First-principles data

When polar orthorhombic (Pca21) Hf0.5Zr0.5O2 with Ce on 12.5% of the cation sites ((111) film at -2% biaxial strain, one quasi-random Hf14Zr14Ce4O64 cell, uniform polarization reversal with the polar and spacer layers swapping roles) is calculated with HSE06 on r2SCAN+rVV10 geometries, the theoretical band gap (at the transition state) is 4.07 eV.